{"formula": "elementary step MoF₆* → MoF₅* + F* on F-covered Mo(321) with 10.8 preadsorbed F atoms per nm²", "case": "surface cell area 1.11 nm²", "xc": "rev-vdW-DF2", "remark": "this method missed its lab check on clean surfaces' barriers; it may split as it lands", "activation barrier from the adsorbed reactant [eV]": 0.21}
{"formula": "N interstitial near the SiO₂/Si₃N₄ interface", "case": "1.1 Å into amorphous SiO₂ from interface 2, bonded to 1 N + 1 Si at charge +1 and to 3 Si at charge -3", "xc": "DFT (r2SCAN)", "remark": "one site in one model; a metastable level in HSE06; includes a wider rearrangement of the stack; the defect moves or rebonds away from this site; not converged with the cell's size; the same calculation in HSE06 missed its lab check", "transition level above valence band of amorphous Si3N4 (-1/-2) [eV]": 2.44}
{"formula": "Cu", "sg": "Fm3̄m, #225", "case": "decohesion at a (100) layer of nickel atoms substituting for copper, nickel sheet concentration 3.92/nm², equivalent to 1 in every 4 primitive planar cells, neutral supercell, split at an interlayer distance of 1.79 Å", "xc": "DFT (r2SCAN)", "remark": "this method missed its lab check", "change in the relaxed work of separation per Ni atom (its segregation energy from the crystal to the new surface, negative if it embrittles) [eV]": 0.38, "relative change in the relaxed work of separation (from the pure crystal's) [%]": 6.9}
{"formula": "cubic diamond (C)", "case": "point defect Y_C, defect charge +1, concentration 1e20 cm⁻³, carrier-phonon scattering not included", "xc": "r2SCAN + T-matrix and Boltzmann transport", "remark": "this method missed its lab check on dopants that give free carriers; rough, as its electronic state depends on the k-points; rough, as a distortion around the defect is nearly unstable; its structure depends on the supercell's size", "reduction of the lattice thermal conductivity at 300 K [%]": 84, "added thermal resistivity at 300 K [m K/kW]": 2.2}
{"formula": "ordered Hf₀.₅Zr₀.₅O₂", "sg": "Pc, #7", "case": "point defect Co_Hf, polar orthorhombic phase, Hf and Zr in alternate (001) planes, charge -1, spin 2, about C1 symmetry, nucleus: Co with 6 O at 1.86 to 2.22 Å, part of the defect and with the most spin", "xc": "hybrid DFT (HSE06)", "net spin on the atom (in its Voronoi cell) [electrons]": 3.198, "net s spin on the atom (in its PAW sphere) [electrons]": 0.003, "net p spin on the atom (in its PAW sphere) [electrons]": 0.018, "net d spin on the atom (in its PAW sphere) [electrons]": 3.144}
{"formula": "polar orthorhombic HfO₂", "sg": "Pca2₁, #29", "case": "(Si_Hf–Ta_Hf) defect complex, charge +1, C1 symmetry, local vibrational mode: the 3rd highest of 3", "xc": "DFT (r2SCAN)", "remark": "its lab check passed, but had no case like this; the structure may be metastable in r2SCAN; may lie within the host's longitudinal optical band", "harmonic wavenumber [cm-1]": 809, "harmonic wavenumber (³⁰Si in place of ²⁸Si at the defect's Si) [cm-1]": 800}
{"formula": "Rh(111) surface at 1/4 monolayer oxygen coverage", "xc": "RPBE", "remark": "the added element's arrangement is assumed", "work function [eV]": 5.51}
{"formula": "hydroxylated wurtzite ZnO(0001) (5.6 bridging OH/nm²)", "case": "surface Zn atom (bonded to 3 O, and to N of the adsorbate; 1.3 Å below the adsorbate-free surface's top heavy atom) beside reacted trisilylamine (split into H8NSi3 (on O and Zn) and H (on Zn)), 0.92 nm⁻² coverage", "xc": "r2SCAN ΔSCF on r2SCAN+rVV10 geometries", "remark": "its lab check passed, but had no case like this; the slab has an unscreened polarization field; other products may be lower", "final-state (screening) part of the Zn 2p3/2 shift (relative to the substrate's own line) [eV]": 0.00}
{"formula": "4H-CSi", "case": "point defect Moᵢ, 4H polytype, charge +1, spin 1/2, about C3v symmetry, nucleus: C with 4 Si at 1.88 to 1.99 Å and 1 Mo at 2.31 Å, 2.31 Å from the atom with the most spin, mean of 3 alike", "xc": "hybrid DFT (HSE06)", "principal ¹³C hyperfine value (smallest in size) [MHz]": -4.62, "principal ¹³C hyperfine value (middle in size) [MHz]": -5.39, "principal ¹³C hyperfine value (largest in size) [MHz]": -6.08, "core-polarization part of the isotropic ¹³C hyperfine coupling [MHz]": 0.63}
{"formula": "amorphous indium gallium zinc oxide with an atomic ratio of In:Ga:Zn = 2:1:3", "case": "O atom (bonded to 1 In, 1 Ga and 2 Zn; 2.88 Å from the defect) at an O vacancy holding one H (charge -1; as H on metal; the missing O was bonded to 2 In and 1 Ga; nearest metals In at 1.9 Å, Ga at 1.9 Å, In at 2.4 Å, Zn at 2.6 Å and Zn at 3.3 Å)", "xc": "LAK on r2SCAN geometries", "remark": "such values missed their lab check; a learned potential made the glass; it may ionize in a larger cell; metals trap two of the electrons, and in HSE06 such forms are almost never as stable as charge +1; the sign means little, as η is near 1", "quadrupole coupling C_Q of ¹⁷O [MHz]": -2.42}
{"formula": "ordered AlSb₀.₁₂₅As₀.₈₇₅", "sg": "F4̄3m, #216", "case": "point defect Li_Al, ordered alloy, 16e site, 4 As neighbours at a mean 2.48 Å", "xc": "DD-RSH-CAM", "remark": "this charge state isn't settled", "distance from the Li atom to its nearest neighbour, As (charge -2) [Å]": 2.47, "displacement of the Li atom from the lattice site (charge -2) [Å]": 0.04}
{"formula": "Pt2Al3", "sg": "P-3m1", "case": "free-standing 1.03 nm diameter [10-10] nanowire, 38 atoms per repeat, as Al22Pt16", "xc": "DFT (r2SCAN)", "share of the bulk's bonds lost in the ideal cut (bonds of up to 3.09 Å) [%]": 23, "share of undercoordinated atoms in the ideal cut [%]": 74}
{"formula": "amorphous InZnO_x (In/Zn = 5/1)", "case": "O atom (neighbours Zn at 2.01 Å (which has 3 O), In at 2.05 Å (6 O), Zn at 2.09 Å (4 O), In at 2.18 Å (6 O); 2.76 Å from the defect) at an O vacancy (charge 0; the missing O was bonded to 1 In and 2 Zn; nearest metals Zn at 1.6 Å, Zn at 1.6 Å, In at 1.8 Å, In at 3.1 Å and In at 3.6 Å)", "xc": "LAK on r2SCAN geometries", "remark": "such values missed their lab check; a learned potential made the glass", "quadrupole coupling C_Q of ¹⁷O [MHz]": 2.76, "field-gradient asymmetry η": 0.84}
{"formula": "O₄SiZr", "sg": "I4₁/amd, #141", "case": "(F_O–Hᵢ) defect complex, charge -1, spin 1/2, about C1 symmetry, nucleus: O with 1 Si at 1.61 Å and 2 Zr at 2.20 to 2.23 Å, 2.23 Å from the atom with the most spin", "xc": "hybrid DFT (HSE06)", "remark": "the sign means little, as η is near 1", "quadrupole coupling eQVzz/h of ¹⁷O [MHz]": -2.67, "field-gradient asymmetry η": 0.96}
{"formula": "Al₃Ni₂", "sg": "P3̄m1, #164", "case": "Re diffusion via vacancies, substituting for Al, as a complex with a vacant Al site", "xc": "DFT (r2SCAN)", "remark": "this method missed its lab check", "activation energy of diffusion at a fixed vacancy concentration [eV]": 1.11}
{"formula": "A-type La₂O₃", "case": "point defect Mn_La, charge +2, spin 1, about C3v symmetry, nucleus: La with 7 O at 2.32 to 2.85 Å, 3.43 Å from the atom with the most spin, mean of 3 alike", "xc": "r2SCAN on HSE06 geometries", "remark": "hardly checked against measurements for such a metal; the isotropic part lacks core polarization", "isotropic ¹³⁹La hyperfine coupling a [MHz]": 20.9, "axial ¹³⁹La hyperfine coupling b (A∥ = a + 2b) [MHz]": 2.65}
{"formula": "cation-codoped polar orthorhombic Hf₀.₅Zr₀.₅O₂ containing Ba (6.25% of cation sites) and W (6.25% of cation sites)", "case": "0 GPa, one Hf₁₄Zr₁₄Ba₂W₂O₆₄ quasirandom supercell, spatially uniform +P to −P switching, cross-plane oxygen motion through Pbcm", "xc": "DFT (PBEsol)", "remark": "the same calculation in r2SCAN+rVV10 missed its lab check; real films switch at far lower fields", "intrinsic coercive field from the path's steepest slope (forward) [MV/cm]": 14.8, "intrinsic coercive field from the path's steepest slope (backward) [MV/cm]": 12.5}
{"formula": "bimolecular surface reaction of NiCl₂ and Si(CH₃)₃ adsorbates to NiCl and SiCl(CH₃)₃ adsorbates on the (111) face of nickel", "xc": "rev-vdW-DF2", "remark": "this method puts whole depositions too far uphill", "reaction energy (each species adsorbed separately) [eV]": 0.88}
{"formula": "calcium- and tin-codoped wurtzite GaN, with 4.17% and 4.17% of cation sites occupied, respectively", "case": "0 GPa, Ga₄₄Ca₂Sn₂N₄₈ quasirandom supercell, single configuration, one polar domain", "xc": "r2SCAN+rVV10", "remark": "not checked against measurements", "elastic constant C11 [GPa]": 335, "elastic constant C12 [GPa]": 132, "elastic constant C13 [GPa]": 102, "elastic constant C33 [GPa]": 360, "elastic constant C44 [GPa]": 88}
{"formula": "β-Si₃N₄(0001) with NH₂ and NH coverages of 6.0 and 6.0 nm⁻²", "case": "band of the antisymmetric Ru-C stretch of C bonded to O and Ru (mixed with the skeletal bend at C bonded to three C and Ru; one mode per cell) at the reacting site after the step Ru(dmbd)(CO)3 → Ru(dmbd)(CO)2* + CO (dmbd = 2,3-dimethylbutadiene), cell area 1.5 nm²", "xc": "r2SCAN+rVV10", "remark": "the product may have lower forms; less sure, as it couples to atoms that were held", "share of the named motion in the band [%]": 40}
{"formula": "gaseous MoO(N(SiH3)2)(acac)2(OH)", "case": "acac: acetylacetonate", "xc": "ωB97X-D3(BJ)", "dipole moment [D]": 7.04}
{"formula": "O interstitial near the SiO₂/4H-SiC(11̄00) interface", "case": "0.0 Å into the 4H-SiC from interface 2, bonded to 2 Si at charge +1, bonded to 2 Si at charge -2", "xc": "hybrid DFT (HSE06)", "remark": "one site in one model; its rebonding leaves an atom further out short of a bond; the defect moves or rebonds away from this site; its depth differs with its charge; this method missed its lab check", "effective correlation energy U (charge 0) [eV]": 3.62, "effective correlation energy U (charge -1) [eV]": -1.70}
{"formula": "MgO", "sg": "Fm-3m", "case": "Ag on Mg's site, net spin 2 μB at charge +1 and 1 μB at charge 0", "xc": "DFT (r2SCAN)", "remark": "this method missed its lab check", "transition level above valence band (+1/0) [eV]": 1.16, "transition level below conduction band (+1/0) [eV]": 4.54}
{"formula": "cell of 16 SrO formula units in the NaCl structure with 2 Ba substituting for Sr", "case": "one quasi-random cell, stress-free, space group Fmmm, pseudocubic axes a ≤ b ≤ c", "xc": "PBEsol on r2SCAN+rVV10 geometries", "remark": "not checked against measurements", "mean Born effective charge of Ba along a [e]": 2.75, "mean Born effective charge of Ba along b [e]": 2.75, "mean Born effective charge of Ba along c [e]": 2.73, "mean Born effective charge of Sr along a [e]": 2.46, "mean Born effective charge of Sr along b [e]": 2.46, "mean Born effective charge of Sr along c [e]": 2.46}
{"formula": "Pt solute at the Σ7(213̄0)[0001] STGB in hcp Ru", "case": "replacing the least crowded ruthenium atom, one solute atom for every 0.61 nm²", "xc": "DFT (r2SCAN)", "remark": "this method missed its lab check", "segregation energy from a substitutional site in bulk Ru (negative if bound) [eV]": -0.49}
{"formula": "intermediate in the aqueous cleavage of the Y-O bond of Y(OH)2(H2O)-OSi(OH)3 (a cluster model of a silicate of Y) by HF with H3O⁺", "case": "3 further explicit waters, etchant at 1 mol/L, its parts already together, a path on which the metal first binds the new group; at this point: with the bond whole and a new group other than water on the metal", "xc": "ωB97M-V/SMD//B3LYP-D4", "Y-O Wiberg bond order (bond to the leaving group)": 0.61, "intrinsic atomic orbital charge on the central Y [e]": 1.46, "intrinsic atomic orbital charge on the leaving O [e]": -1.00, "Y-F Wiberg bond order (new bond)": 0.51}
{"formula": "amorphous SiO2 with 4.1 OH per nm²", "case": "band of the symmetric C-H stretch of CH2 bonded to C and Si (one mode per cell) at the reacting site after the step O-H* + O-Si(nPr)Cl2* → (O)2Si(nPr)Cl* + HCl (earlier: Si(nPr)Cl3 binds at O-H and loses Cl as HCl), 1.5 nm² cell", "xc": "r2SCAN+rVV10", "remark": "one small patch, and a learned potential made the glass; the product may have lower forms", "mean length of the stretching bonds [Å]": 1.098, "Cartesian force constant between the bond's two atoms (along the bond) [eV/Å²]": 28.9}
{"formula": "amorphous InGaZnO₄ bearing 6.9 OH groups per square nanometer", "case": "C atom (bonded to 2 H and 2 C) of intact adsorbed (3-dimethylaminopropyl)dimethylindium, 0.86 nm⁻² coverage", "xc": "r2SCAN+rVV10", "remark": "one small patch, and a learned potential made the glass; the surface is metastable, as it has a lower form; partly dissociated, with a bond stretched by over 18%; a bond of the surface opens", "shortest bond length C-H [Å]": 1.09, "longest bond length C-H [Å]": 1.10, "shortest bond length C-C [Å]": 1.53, "longest bond length C-C [Å]": 1.54, "height above the adsorbate-free surface's top heavy atom [Å]": 2.2}
{"formula": "amorphous In-Ga oxide (In:Ga = 1:5)", "case": "O atom (bonded to 3 Ga at 1.84 to 1.97 Å), defect-free, quenched sample 8", "xc": "DFT (r2SCAN)", "remark": "such values missed their lab check; a learned potential made the glass", "quadrupole coupling C_Q of ¹⁷O [MHz]": 7.02, "field-gradient asymmetry η": 0.02}
{"formula": "bare anatase TiO2(101)", "case": "O atom (bonded to C, and to Ti of the surface; one of 2 alike) of intact adsorbed W(CO)6, coverage 0.86 per nm²", "xc": "r2SCAN on r2SCAN+rVV10 geometries", "Bader charge of O (ground state) [e]": -1.17, "Bader charge of O (with the core hole, counting its charge) [e]": -0.72, "adsorbate's gain of Bader electrons with the core hole (which overstates the charge transfer)": 0.07}
{"formula": "individual Al ad-atom on Al(111) whose topmost layer has one in four atoms replaced by Pb", "xc": "DFT (PBEsol)", "remark": "not checked against measurements; the adatom is metastable, as it's lower once it enters or rearranges the surface; the added element's arrangement is assumed", "hopping diffusion barrier in the easiest direction [eV]": 0.606, "barrier for exchange with a surface atom [eV]": 0.575}
{"formula": "a free-standing (001) film of 6 cation layers cut from monoclinic (P21/c) Hf0.5Zr0.5O2", "case": "Hf and Zr in alternate planes, 2×1 cell, bare, doped with 2 Sm for Hf and 1 O vacancy per 53 Å² cell, dopants in the middle layers", "xc": "PBEsol on r2SCAN+rVV10 geometries", "remark": "not checked against measurements; includes a rearrangement of a face; its sign can depend on which middle layer the dopants took", "change on doping in the vacuum-level step (face with the higher vacuum level before doping minus face with the lower vacuum level before doping) [eV]": -0.53}